{"formula": "Au3InBi2", "sg": "I4/mmm", "xc": "GGA-PBEsol", "remark": "without LO-TO splitting", "highest optical phonon frequency at Γ [1/cm]": 126}
{"formula": "CoHgC4N4Se3S", "sg": "P1, triclinic", "case": "at the lattice parameters of CdHgC4N4Se3S", "xc": "MACE-MPA-0 (machine-learned potential)", "remark": "without LO-TO splitting", "highest optical phonon frequency at Γ [1/cm]": 2140}
{"formula": "ε-Ti2N", "sg": "P42/mnm", "case": "-1.5% uniaxial strain along [110]", "xc": "HSE06", "remark": "without LO-TO splitting", "highest optical phonon frequency at Γ [1/cm]": 672}
{"formula": "MoRh2Zn", "sg": "P4/mmm, tetragonal", "xc": "vdW-DF2", "remark": "without LO-TO splitting", "highest optical phonon frequency at Γ [1/cm]": 213}